First-principles data

Crystal; Symmetry; Case; Functional; Remark; Result
ordered In0.25Ga0.25Al0.5Sb; P-4m2; -; vdW-DF3-opt2; -; hole mass (harmonic mean over directions) 0.061 m_e
ordered FrCs3Te1.5Se0.5; Fmm2; -; PET-MAD-S 1.6 (machine-learned potential); -; volume 57.3 Å³ per atom
Mn3Pt2; P4/mmm; +1% uniaxial strain along [100]; WC; "not the ground state; doubtful"; net magnetic moment 1.81 μB per atom
BaInN; P4/nmm; -; optB86b-vdW; -; volume 23.6 Å³ per atom
SiO2; P6_322; +2.4% uniaxial strain along [0001], other dimensions held; non-SCC DFTB (tight binding); -; "energy relative to the unstrained cell 6.468 meV/atom; uniaxial stress, positive in tension 5.848 GPa"
CaOBr; C2/m; -; HSE06 hybrid DFT; -; computed smallest direct gap 5.051 eV
ordered Zn0.5Cd0.5SnP1.5As0.5; P1; +1% biaxial strain in the (001) plane; DFT (PBEsol); -; computed smallest direct gap 0.270 eV
L12 Fe3Pt; Pm-3m; +2.4% biaxial strain in the (110) plane, other dimensions held; MEAM (force field); without LO-TO splitting; highest zone-center phonon frequency 206 cm⁻¹